Calculated properties

1. initially bare Mo(110), after adsorbing 3.6 H per nm², 0.84 nm² cell: r²SCAN+rVV10 (remark: from a provisional projection) mean ICOHP of the intact Mo–Mo back bonds before modification, for surface Mo bonded to 1 H of the added atoms -2.27 eV, back-bond strength as mean ICOHP after modification, intact Mo–Mo bonds of surface Mo bonded to 1 added H -2.18 eV